compound  space group  theory  remark  alloy formation enthalpy from the Cm parent compounds In₄BP₅ and Al₄BP₅ [meV/atom]
InAl₃BP₅  Cm  SevenNet-0 (machine-learned potential)  doubtful: the cell and its end members may not have kept one structure  -0.766
AlIn3BP5  Cm  vdW-DF-C09  doubtful: the cell and its end members may not have kept one structure  3.367